Within mBEEF, Hf4W2Al5Sn (P2/m) (far pair) is found to have an electronic density of states near the Fermi level (within about 0.4 eV) of 0.594 states/eV per atom.
Within DFT (PBEsol), the RhPd<sub>2</sub>In<sub>6</sub> (11-20) surface (P-3m1) (8.9 Å slab) is found to have a surface energy σ of 0.98 J/m².
the Ti<sub>2</sub>Pt<sub>3</sub> (001) surface (Cmcm) (6.9 Å slab) was studied in DFT (PBEsol), where its surface energy σ equals 1.76 J/m².
Within DFT (r2SCAN), Ta replacing Nb (TaNb) in TiNb<sub>2</sub>Mo<sub>3</sub> (P4/mmm) (1 out of 8) is found to have an electronic density of states near the Fermi level (within about 0.4 eV) of 1.032 states/eV per atom.
The neutral N vacancy (VN) (site 2 of 8) in ordered Sc<sub>0.375</sub>In<sub>0.125</sub>Al<sub>0.5</sub>N (Pm) (calculated in a cell of 48 atoms) was studied in DFT (PBEsol), where its total spin moment m<sub>s</sub> of the cell equals 1 Bohr magnetons and its maximum atom-resolved spin moment equals 0.099 Bohr magnetons.
Within vdW-DF-C09, ordered Ag<sub>2</sub>CuAl<sub>3.5</sub>In<sub>0.5</sub> (Pm) (small pair separation) (remark: doubtful: it includes the strain energy of another functional's geometry) is found to have a binding energy E<sub>b</sub> of the defect pair (negative for attraction) of -0.065 eV.
A neutral Al vacancy (next to 8 Al, 1 Nb and 3 Ti) in TiNbWAl9 (Cm) (36-atom cell, from the pure elements) was studied in DFT (PBEsol), where its formation energy E<sub>f</sub> equals 2.44 eV.
Within DFT (LDA), the ordered Sn<sub>0.8</sub>Ge<sub>0.2</sub>Se (100) surface (I4) (13.9 Å slab) is found to have an ionization energy of 4.55 eV.
Within HSEsol, CdI2-type silicon(IV) sulfide is found to have a calculated largest spacing between adjacent energy levels near the Fermi level of 2.150 eV and a calculated electronic gap between occupied and empty levels of 2.150 eV.
A neutral interstitial O atom (O<sub>i</sub>) in Ti<sub>2</sub>SiAs<sub>3</sub> (P-4m2) (calculated in a cell of 24 atoms) was studied in DFT (PBEsol), where its electronic density of states near the Fermi level (within about 0.4 eV) equals 0.341 states/eV per atom.
the zinc germanium dinitride (11-20) surface (R3m) (4.8 Å slab) was studied in DFT (PBEsol), where its surface energy σ equals 1.50 J/m².
Ca replacing Sr (CaSr) in strontium tin oxide (Imma) (1 out of 6) was studied in DFT (r2SCAN), where its cell parameter a equals 5.721 angstrom, its lattice parameter b equals 8.041 angstrom, its c equals 5.744 angstrom, its avg. dopant–NN distance (5 neighbors) equals 2.444 angstrom and its ΔV<sub>atom</sub>/V<sub>atom</sub> equals -0.899 %.
Within DFT (r2SCAN), Ba<sub>2</sub>WO<sub>5</sub> (Pnma) (remark: doubtful: it includes the strain energy of another functional's geometry) is found to have a ΔE<sub>f</sub> of -2.97 eV per atom.
Re replacing Cr (ReCr) (12-fold site) in Cr<sub>23</sub>C<sub>6</sub> (Fm-3m) (1 out of 23) was studied in hybrid DFT (HSE06), where its substitution energy E<sub>sub</sub> equals -0.44 eV.
Within DFT (r2SCAN), the CsCaSbCl<sub>6</sub> (11-20) surface (P312) (3.5 Å slab) is found to have an ionization energy of 6.84 eV.
Within r²SCAN+D3(BJ), In<sub>8</sub>BiAs<sub>9</sub> (P1) (small pair separation) (remark: doubtful: it includes the strain energy of another functional's geometry) is found to have a binding energy E<sub>b</sub> of the defect pair (negative for attraction) of 0.005 eV.
The neutral Ba vacancy (VBa) (14-fold site) in ordered Ba<sub>0.75</sub>Sr<sub>0.25</sub>Mg (P4/mmm) (32-atom supercell, referenced to the pure elements) was studied in WC (remark: doubtful: it includes the strain energy of another functional's geometry), where its formation energy E<sub>f</sub> equals 2.57 eV.
the BaLaFeO<sub>4</sub> (100) surface (I4mm) (7.5 Å slab) was studied in DFT (r2SCAN), where its maximum atom-resolved spin moment equals 3.988 Bohr magnetons.
Within hybrid DFT (HSE06), the ordered Cd<sub>0.8</sub>Zn<sub>0.2</sub>S (11-20) surface (R3m) (4.0 Å slab) is found to have a mean NN distance of 2.400 angstrom, a film thickness measured between the outermost atomic centers of 2.455 angstrom and a closest atom–atom distance of 2.256 angstrom.
Within r²SCAN+SOC, the Rh<sub>2</sub>In<sub>2</sub>Sn (100) surface (P4/mbm) (3.5 Å slab) is found to have an E<sub>vac</sub> − E<sub>F</sub> of 4.22 eV.
The (10-10) surface of Ca3Pd2Ga3Ge (P-62m) (6.3 Å film) was studied in DFT (LDA) (remark: doubtful: it includes the strain energy of another functional's geometry), where its surface energy σ equals 1.19 J/m².
Ge replacing Si (GeSi) in Ga<sub>2</sub>SiTe (I-42d) (1 out of 8) was studied in rev-vdW-DF2 (remark: doubtful: it includes the strain energy of another functional's geometry), where its substitution energy E<sub>sub</sub> equals -0.14 eV.
Within DFT (PBEsol), the (100) surface of Ba2Sr3Pd (Immm) (4.4 Å film) is found to have an E<sub>vac</sub> − E<sub>F</sub> of 2.58 eV.
Within HISS, the (11-20) surface of Zr2Pd3NiAl2 (P3m1) (4.2 Å film) is found to have an electronic density of states near the Fermi level (within about 0.2 eV) of 0.514 states/eV per atom.